Simulation summary

When Ca4RhGa3 in Pmm2 is calculated with r2SCAN, the stiffness coefficient c11 is 40.8 GPa, the stiffness coefficient c12 is 34.7 GPa, the stiffness coefficient c13 is 35.2 GPa, the stiffness coefficient c22 is 95.0 GPa, the stiffness coefficient c23 is 23.5 GPa and the stiffness coefficient c33 is 69.8 GPa. We ran r2SCAN on barium pyrovanadate in P-1, #2 and found that its stiffness coefficient c11 is 128 GPa, its stiffness coefficient c12 is 34.7 GPa, its stiffness coefficient c13 is 39.2 GPa, its stiffness coefficient c22 is 104 GPa, its stiffness coefficient c23 is 44.2 GPa and its stiffness coefficient c33 is 99.3 GPa. We ran r2SCAN on TiRu3P2 in Pmc2_1, #26 and found that its stiffness coefficient c44 is 119 GPa, its stiffness coefficient c55 is 44.2 GPa and its stiffness coefficient c66 is 113 GPa. We ran r2SCAN on NbGaSi in Cmcm, #63 and found that its stiffness coefficient c44 is 125 GPa, its stiffness coefficient c55 is 153 GPa and its stiffness coefficient c66 is 114 GPa. When Au5Ga in P2_1/m, #11 is calculated with r2SCAN (remark: elastically unstable), the stiffness coefficient c46 is -13.9 GPa. When C14H10Cl4Fe2N8 in P21/c is calculated with r2SCAN+rVV10, the stiffness coefficient c46 is 2.0 GPa. We ran r2SCAN on Nb4SiBi2 in I4/mcm, #140 and found that its stiffness coefficient c11 is 184 GPa, its stiffness coefficient c12 is 65.0 GPa, its stiffness coefficient c13 is 81.3 GPa, its stiffness coefficient c33 is 277 GPa, its stiffness coefficient c44 is 77.2 GPa and its stiffness coefficient c66 is 71.8 GPa. When C28H18Eu2N4O16S2 in P-1, #2 is calculated with r2SCAN+rVV10, the stiffness coefficient c44 is 8.9 GPa, the stiffness coefficient c55 is 7.8 GPa, the stiffness coefficient c66 is 24.4 GPa, the stiffness coefficient c14 is -6.4 GPa, the stiffness coefficient c15 is 3.6 GPa and the stiffness coefficient c16 is 1.9 GPa.